Ba4AgP (P4/mmm) by r²SCAN -> plasma frequency 2.01 eV, rms Fermi velocity 3.49 ×10⁵ m/s, resistivity times mean free path 45.0 ×10⁻¹⁶ Ω m², lowest plasma frequency 1.62 eV, highest plasma frequency 2.18 eV, resistivity times mean free path along best axis 39.2 ×10⁻¹⁶ Ω m²
tetragonal BaCuPdSn2 (I-4m2, No. 119) by r²SCAN -> interband ε2 (3 eV) 8.5, interband ε2 (5 eV) 6.7
tetragonal AlCo2Nb2 (P4/mbm, No. 127) by r²SCAN -> states at the Fermi level per eV per atom of its element (Nb 4d) 0.51, states at the Fermi level per eV per atom of its element (Co 3d) 0.42, states at the Fermi level per eV per atom of its element (Al 3p) 0.27
orthorhombic YZn (Cmcm, No. 63) by r²SCAN -> magnetisation 0.091 T, spin polarisation at Fermi level 30 %